DFT results

* Co4 Lu1 Mg1 (No. 216): r²SCAN net moment 1.0 μB per atom
* Cs1 Re3 Te3 (No. 176): r2SCAN+rVV10 (remark: the magnetic order is undecided) net moment 0.3 μB per atom
* VBO4 (I41/amd): PBE net moment 0.0 μB per atom
* Ge1 Mg1 O6 Te1 (No. 149): PBEsol net moment 0.0 μB per atom
* Ba1 Li1 Mn1 O3 (No. 12): r2SCAN+U net moment 0.0 μB per atom
* Br3 Cs1 Sr1 (No. 140): r2SCAN+rVV10 net moment 0.0 μB per atom
* Co3 In1 Pt4 (No. 123): r²SCAN net moment 0.9 μB per atom
* Ag1 Cd3 I5 Se1 (No. 8): HSE06 net moment 0.0 μB per atom
* Cl3 H1 O4 S2 (No. 2): r2SCAN+D4 net moment 0.0 μB per atom
* O2 V1 (No. 137): PBE net moment 0.3 μB per atom
* Mn3CoN (Pm-3m): r²SCAN net moment 2.5 μB per atom
* H6 Li2 Mn1 O6 (No. 159): r²SCAN (remark: the magnetic order is undecided) net moment 0.2 μB per atom
* F7 K3 Mg2 (No. 139): r2SCAN0 net moment 0.0 μB per atom
* Co1 Ni1 O4 Si1 (No. 74): r2SCAN+U net moment 0.0 μB per atom
* Li2 Na1 Nb1 O4 (No. 152): HSE06 net moment 0.0 μB per atom
* Ac2 Fe4 O11 Sr2 (No. 123): r²SCAN net moment 0.0 μB per atom
* Al1 Au2 Lu2 (No. 127): r²SCAN net moment 0.0 μB per atom
* Ag1 As1 Cs2 Se4 (No. 70): PBE net moment 0.0 μB per atom
* Ni1 O1 Rb1 (No. 63): r²SCAN net moment 0.0 μB per atom
* La3SnN (Pm-3m): PBE net moment 0.0 μB per atom
* Co1 Li1 O6 Si1 V1 (No. 5): r2SCAN+U (remark: the magnetic order is undecided) net moment 0.3 μB per atom
* Mn1 O13 Te6 (No. 148): r2SCAN+U net moment 0.0 μB per atom
* K1 Li2 P2 (No. 139): r²SCAN net moment 0.0 μB per atom
* Ga1 La1 Pt1 (No. 198): r²SCAN net moment 0.0 μB per atom
* Au1 Ga1 Ge2 Sr1 (No. 107): r²SCAN net moment 0.0 μB per atom
* RbPt4Sb2 (Cmmm): r²SCAN net moment 0.0 μB per atom
* F6 Ga1 Li1 Pb1 (No. 149): r2SCANh net moment 0.0 μB per atom
* Be1 N2 Zr1 (No. 122): r²SCAN net moment 0.0 μB per atom
* KSCN (Pbcm): r2SCAN+rVV10 net moment 0.0 μB per atom
* Cd1 H1 Ti3 (No. 221): r²SCAN net moment 0.0 μB per atom
* Ir1 Ni2 W1 (No. 31): r²SCAN net moment 0.0 μB per atom
* Ag3 Nd2 O6 Rb3 (No. 148): r²SCAN (remark: 4f moments left out) net moment 0.0 μB per atom